DFT results

Al3Sc (scandium trialuminide) (space group Pm-3m), N_i, most stable position, N coordination: 4 Al + 2 Sc by r2SCAN => lowest of the three local vibrational mode energies of N (host atoms fixed) 53 meV, intermediate ħω of the three localized N modes in a rigid host lattice 53 meV, ħω_max of the three N modes (fixed host) 66 meV
Nb (columbium) (space group Im-3m), N–vacancy complex, N coordinated by 6 Nb by r2SCAN => lowest of the three local vibrational mode energies of N (host atoms fixed) 54 meV, intermediate ħω of the three localized N modes in a rigid host lattice 57 meV, ħω_max of the three N modes (fixed host) 78 meV